Calculated properties

InAlTe2 [R3m] was studied in r2SCAN+rVV10, where its ρ equals 4.96 g/cm3, its signed distance to the hull of all other phases (positive above) equals 21 meV per atom and its atomisation energy per atom equals 3.28 eV/atom.
Sr2SiS4 [No. 70] was studied in r2SCAN+rVV10, where its ρ equals 2.95 g/cm3 and its atomisation energy per atom equals 4.77 eV/atom. Experimentally, Sr2SiS4 (monoclinic, P21/m) has a density of 3.23 g/cm³ (X-ray density).
Within r²SCAN, MgPtBe4 [F-43m] is found to have a ρ of 6.96 g/cm3, a signed distance to the hull of all other phases (positive above) of -27 meV per atom and an atomisation energy per atom of 4.26 eV/atom.
Within r²SCAN, HgSr2Ge [No. 225] is found to have a ρ of 6.27 g/cm3, a signed distance to the hull of all other phases (positive above) of 3 meV per atom and an atomisation energy per atom of 2.63 eV/atom.
Within r2SCAN+rVV10, CuNa2AsS4 [No. 82] is found to have a ρ of 3.02 g/cm3, a signed distance to the hull of all other phases (positive above) of 38 meV per atom and an atomisation energy per atom of 3.41 eV/atom.
Within PBEsol, Sn2Au2MgLi [No. 115] is found to have a ρ of 8.53 g/cm3 and a density of states at the Fermi energy of 0.40 per eV per atom.
BiTa3S6 [P6322] was studied in r²SCAN, where its ρ equals 7.54 g/cm3, its signed distance to the hull of all other phases (positive above) equals 92 meV per atom, its atomisation energy per atom equals 5.40 eV/atom and its density of states at the Fermi energy equals 0.14 per eV per atom.
Within r2SCAN+D4, NbSI3 [Pna21] is found to have a ρ of 4.20 g/cm3 and a signed distance to the hull of all other phases (positive above) of 122 meV per atom.
RhAlO3 [No. 160] was studied in r²SCAN, where its ρ equals 6.01 g/cm3, its signed distance to the hull of all other phases (positive above) equals 18 meV per atom and its atomisation energy per atom equals 5.61 eV/atom.
Within r²SCAN, ordered Ge0.5Si0.5 [No. 166] is found to have a ρ of 3.92 g/cm3, a signed distance to the hull of all other phases (positive above) of 9 meV per atom and an atomisation energy per atom of 4.26 eV/atom.
ordered OsTe0.75Se1.25 [No. 146] was studied in r2SCAN+rVV10, where its ρ equals 11.03 g/cm3, its signed distance to the hull of all other phases (positive above) equals 35 meV per atom and its atomisation energy per atom equals 4.82 eV/atom.
BiPbTe2 [No. 166] was studied in r²SCAN, where its ρ equals 8.23 g/cm3, its signed distance to the hull of all other phases (positive above) equals 147 meV per atom, its atomisation energy per atom equals 2.62 eV/atom and its density of states at the Fermi energy equals 0.54 per eV per atom.